Simulation summary

Compound & Symmetry & System & Theory & Remark & Calculated band gap [eV] & lab value \\
\hline
Al1 B3 Ga1 N5 & R3m, no. 160 & -0.75% biaxial strain in the (0001) plane & HSEsol & - & 3.4 & - \\
high-temperature Ru$_{2}$Ge$_{3}$ & - & -1.5% biaxial strain in the (001) plane & mBJ & - & 0.4 & unstrained Ru2Ge3 (tetragonal high-temperature phase, P-4c2): band gap = 0.34 eV (high-temperature phase, gap derived from resistivity, resistivity vs temperature) \\
Nb3 V1 & Cmcm, no. 63 & - & HSE06 & - & 0.0 & - \\
N3 Zr4 & R-3m, no. 166 & - & SOGGA & - & 0.0 & - \\
Cl1 H1 Pb1 Se1 & C2/m, no. 12 & -1.5% biaxial strain in the (001) plane & r2SCAN+rVV10 & - & 2.1 & - \\
rutile titania & P4$_{2}$/mnm, no. 136 & +1.8% shear strain between [110] and [001] & HSE06 & - & 3.4 & unstrained TiO2 (rutile, P42/mnm): band gap = 2.9 eV (indirect) \\
Bi1 O6 Sb1 Sr1 & P312, no. 149 & - & HSE06 & - & 3.3 & - \\
Se2 Zr3 & I4/mmm, no. 139 & - & HSE06 & - & 0.0 & - \\
yttrium orthovanadate & P4/nbm, no. 125 & - & HSE06 & - & 3.7 & YVO4 (I41/amd): band gap = 3.7 eV (phosphor host, Eu activated) \\
As1 Cs2 F5 O1 & I4mm, no. 107 & - & HLE17 & - & 3.8 & - \\
Ga2S3 & Imm2 & -0.5% biaxial strain in the (001) plane & B1WC & - & 2.5 & unstrained Ga2S3 (α): band gap = 3.42 eV (77 K, transmission and reflectivity) \\
MnGa2SO3 & P1 & - & PBEsol & not the ground state & 0.6 & - \\
Au1 I3 Rb4 & Cmmm, no. 65 & at 2 GPa & r2SCAN & - & 3.7 & - \\
Ti4GaSiC2 & P-6m2 & - & HSE06 & - & 0.0 & - \\
NbCo5 & P-62m & - & optB88-vdW & - & 0.0 & - \\
La4 Pd1 Pt1 Si6 & C2, no. 5 & - & OFR2 & - & 0.0 & - \\
As2 Rh2 Sr1 & P3$_{2}$21, no. 154 & - & HSE12s & doubtful & 0.3 & - \\
Cu1 Nb1 & Pmmn, no. 59 & - & r2SCAN & - & 0.0 & - \\
Ce3 O8 Sn1 & Pm-3m, no. 221 & - & optPBE-vdW & - & 0.8 & - \\
Cu8 Mn1 & I4/mmm, no. 139 & on the lattice of MnPt8 & LDA & - & 0.0 & - \\
Hg1 Rb2 Se2 & I4/mmm, no. 139 & - & SOGGA11 & - & 2.4 & - \\
Ba1 Cu2 O3 & Cmmm, no. 65 & - & PBEsol+DMFT & - & 1.1 & - \\
Cs2SeI4 & I4/mmm & -3% biaxial strain in the (001) plane & DD-RSH-CAM & - & 3.4 & - \\
Ga1 K1 Se4 Zn2 & I-4, no. 82 & - & HSE06 & - & 1.5 & - \\